{"compound": "rhombohedral hafnium zirconium nitride (Hf₂Zr₇N₁₀)", "space_group": "R3̄m", "method": "DFT (r2SCAN)", "average volume per atom [Å³/atom]": 12.2}
{"compound": "monoclinic InSbSe₃", "space_group": "P2₁/m", "method": "r2SCAN+rVV10", "compression modulus [GPa]": 35}
{"compound": "tetragonal strontium germanide (Sr₅Ge₃)", "space_group": "I4/mcm", "system": "face: (1 1 2)", "method": "DFT (r2SCAN)", "surface energy of the most stable (112) termination [J m-2]": 0.61}
{"compound": "tetragonal Ni₂Pd₄AgAu₃ intermetallic", "space_group": "P4mm", "method": "r2SCAN+rVV10", "formation energy per atom [eV/atom]": -0.05}
{"compound": "tetragonal cesium beryllium niobium selenide (CsBeNbSe₄)", "space_group": "I4̄", "system": "(110) face", "method": "DFT (r2SCAN)", "surface energy σ [J m-2]": 0.15}
{"compound": "trigonal PbGe₅O₁₂", "space_group": "P3̄1m", "system": "(101̄2) face", "method": "HSE06, as a correction to r2SCAN", "remark": "about 0.3 eV less on a face of like energy", "ionization potential from the HSE06 hybrid functional [eV]": 9.15, "electron affinity (EA) from the HSE06 hybrid functional [eV]": 7.04}
{"compound": "orthorhombic ordered Ta₀.₅Nb₀.₅B", "space_group": "Pmn2₁", "system": "(001) face", "method": "DFT (r2SCAN)", "surface energy σ [J m-2]": 3.42}
{"compound": "rhombohedral KBa₆SrBi₃Te₃", "space_group": "R3", "system": "(011̄2) face", "method": "r2SCAN+rVV10", "remark": "perhaps lowered by a distortion", "surface energy σ [J m-2]": 0.55}
{"compound": "orthorhombic rhodium palladium phosphide (RhPdP)", "space_group": "Pnma", "method": "DFT (r2SCAN)", "net magnetic moment μ [μB per atom]": 0.00}
{"compound": "triclinic SrLa₁₂Sn₂MoO₂₄", "space_group": "P1̄", "method": "DFT (r2SCAN)", "remark": "the magnetic order is undecided", "net magnetic moment μ [μB per atom]": 0.10}
{"compound": "BiAsO3", "space_group": "P21/c", "method": "G0W0@r2SCAN (with r2SCAN's spin-orbit coupling added)", "calculated direct bandgap Eg,dir (G0W0 with SOC) [eV]": 4.14, "calculated difference between the direct and fundamental band gaps (G0W0+SOC) [eV]": 0.41}
{"compound": "tetragonal strontium scandium indium oxide (Sr₂Sc₅In₃O₂)", "space_group": "I4/mmm", "method": "DFT (r2SCAN)", "net magnetic moment μ [μB per atom]": 0.00}
{"compound": "DyAl3C3", "space_group": "R3m", "method": "r2SCAN+rVV10", "average volume per atom [Å³/atom]": 12.5}
{"compound": "cubic strontium manganese oxide (SrMnO₃)", "space_group": "Pm3̄m", "system": "(100) face", "method": "DFT (r2SCAN)", "remark": "may be polar", "surface energy σ [J m-2]": 1.33}
{"compound": "hexagonal hafnium osmium boride (Hf₉Os₄B)", "space_group": "P6₃/mmc", "method": "DFT (r2SCAN)", "compression modulus [GPa]": 173}
{"compound": "cubic RhSbS", "space_group": "P2₁3", "method": "r2SCAN+rVV10", "compression modulus [GPa]": 137}
{"compound": "MnVO₃-I", "method": "DFT (r2SCAN)", "average volume per atom [Å³/atom]": 10.4}
{"compound": "BiTcO5", "space_group": "P-1", "method": "hybrid DFT (HSE06)", "calculated Eg^dir [eV]": 2.82}
{"compound": "Rh2O3(II)-type In₂O₃", "method": "r2SCAN+rVV10", "net magnetic moment μ [μB per atom]": 0.00}
{"compound": "monoclinic BiNb₂SbO₈", "space_group": "P2₁", "method": "the study of doping limits (r2SCAN, against HSE06's band edges)", "EF − EV at the p-type doping limit [eV]": 1.39}
{"compound": "tetragonal Nd₂Ni₂In intermetallic", "space_group": "P4/mbm", "system": "(110) face, NM calculation", "method": "DFT (r2SCAN)", "surface energy σ [J m-2]": 1.18}
{"compound": "WRu2Os", "space_group": "Cmcm", "method": "DFT (r2SCAN)", "ρ_calc [g/cm^3]": 16.87, "energy relative to competing phases [meV per atom]": -1, "cohesive energy [eV/atom]": 7.22, "DOS at the Fermi level [per eV per atom]": 0.87}
{"compound": "rhombohedral yttrium plutonium germanide (Y₃PuGe₃)", "space_group": "R3c", "method": "DFT (r2SCAN)", "average volume per atom [Å³/atom]": 25.0}
{"compound": "Na2ZnF4", "space_group": "Fd-3m", "method": "DFT (r2SCAN)", "net magnetic moment μ [μB per atom]": 0.00}
{"compound": "Zn2SiO4", "space_group": "R-3", "method": "r2SCAN (on a learned potential's structures, which DFT didn't relax again where its forces were small, with any size correction from that potential's own relaxations)", "diffusion barrier of oxygen vacancies along the easiest route [eV]": 2.31}
{"compound": "monoclinic CdP₂O₄F₄", "space_group": "P2/c", "method": "r2SCAN+rVV10", "calculated band gap Eg [eV]": 5.25}
{"compound": "monoclinic ordered Bi₂Te₀.₅S₂.₅", "space_group": "P2/m", "system": "(001) face", "method": "r2SCAN+rVV10", "VBM depth below vacuum [eV]": 6.43}
{"compound": "tetragonal cesium scandium nitride (CsSc₁₆N₁₆)", "space_group": "I4/mmm", "method": "DFT (r2SCAN)", "formation energy per atom [eV/atom]": -2.04}
{"compound": "trigonal titanium tungsten carbide (Ti₃W₄C₇)", "space_group": "P3m1", "method": "DFT (r2SCAN)", "ρ_calc [g/cm^3]": 11.11, "energy relative to competing phases [meV per atom]": 54, "cohesive energy [eV/atom]": 7.58, "DOS at the Fermi level [per eV per atom]": 0.16}
{"compound": "trigonal Y₆GeTe₅", "space_group": "P3̄m1", "method": "r2SCAN+D4", "compression modulus [GPa]": 66}
{"compound": "hexagonal osmium chloride (OsCl₃)", "space_group": "P6₃/mcm", "method": "r2SCAN+rVV10", "shear modulus [GPa]": 11, "modulus of elasticity in tension [GPa]": 29}
{"compound": "Pb7Hf3O20", "space_group": "P2/c", "method": "hybrid DFT (HSE06)", "calculated band gap Eg [eV]": 1.71}